Computed values

| Crystal | Symmetry | System | Theory | Remark | Result |
|---|---|---|---|---|---|
| cubic aluminium nitride | F-43m, No. 216 | under [111] uniaxial tensile stress | r2SCAN meta-GGA | - | true tensile stress (at 15% tensile strain) 43.2 GPa; true tensile stress (at 16.2% tensile strain) 42.4 GPa; true tensile stress (at 17.5% tensile strain) 40.7 GPa |
| 4H-carborundum | - | C_{Si}-Cl_{C}, 4H polytype, charge +2, spin 1/2, on the hexagonal site of Si and the quasi-cubic site of C, about Cs symmetry, nucleus: Si with 4 C at 1.87 to 1.92 Å, 2.8 Å from the atom with the most spin, mean of 2 alike | DD-PBE0 on HSE06 geometries | - | net spin on the atom (in its Voronoi cell) 0.010 electrons |
| oxygen vacancy with incorporated nitrogen near the interface between amorphous Al2O3 and the amorphous InGaZnO4 beneath it | - | distance from interface 2 into the amorphous Al2O3: 1.4 Å | HSE06 hybrid DFT | one site in one model; shallow levels aren't counted; the passivant doesn't stay bonded at the defect; includes a wider rearrangement of the stack; a more oxidized form may be more stable; a charge that is stable in HSE06 wasn't tried in r2SCAN | stable charge with the Fermi level at the VBM of amorphous InGaZnO4 5 e |
| Ir(acac)(CO)2* → Ir(CO)2* + acac* step on iridium (111) precovered with 11.2 Al per nm² | - | 1.61 nm² cell, acac: acetylacetonate | r²SCAN+rVV10//rev-vdW-DF2 | the same calculation in rev-vdW-DF2 missed its lab check on clean surfaces' barriers; the surface itself rearranges; the layer rearranges into a higher form than its reference, and a lower one may exist; the search may have missed a lower arrangement of the layer; no saddle was found on the path | energy of the proposed path's top relative to the gas-phase reactant -4.30 eV |
| reaction Co(CH3CH(CH3)NCHCNCH(CH3)CH3)(iPr-dad)* → Co(iPr-dad)* + CH3CH(CH3)NCHCNCH(CH3)CH3* on Co/Si-terminated CoSi2(110) | - | iPr-dad: 1,4-diisopropyl-1,4-diazabutadiene | harmonic transition-state theory on rev-vdW-DF2 | this method missed its lab check on barriers | log10 of the forward rate constant in s⁻¹ (200 °C) 4.5; log10 of the forward rate constant in s⁻¹ (300 °C) 5.9; log10 of the forward rate constant in s⁻¹ (400 °C) 6.9; log10 of the backward rate constant in s⁻¹ (300 °C, per site at unit coverages) -13.0 |
| cubic nickel disilicide | Fm-3m, No. 225 | Ti_{i} | r2SCAN meta-GGA | not checked against measurements | solution energy (against bulk Ti) -0.41 eV |
| aqueous-phase reaction SiF3-Si(SiH3)(GeH3)2 + OH⁻ (Si–Si cleavage, SiGe cluster model) | - | 1 M etchant, 3 more waters treated explicitly, associative channel | ωB97M-V/C-PCM//B3LYP-D4 | this method missed its lab check; in ωB97M-V/SMD it lies below a neighboring minimum, so is no barrier from that side | Gibbs energy of the third transition state relative to the separated reactants (H transfer, 25 °C) -48.7 kJ/mol |
| first-order saddle point along the gas-phase abstraction path from ZrF4 + GeH3 to ZrF3 + GeH3F | - | along the doublet reaction coordinate | ωB97X-D3(BJ) | - | Zr-F distance (breaking bond) 2.24 Å; Zr-F Mayer bond order (breaking bond) 0.27; Ge-F distance (forming bond) 1.84 Å; Ge-F Mayer bond order (forming bond) 0.62 |